Computed values

Calculations on 4H-carborundum (initial structure: P63mc) with WC (remark: doubtful: it includes the strain energy of another functional's geometry) yield a relative total energy (R3m phase taken as zero) of -0.27 meV/atom.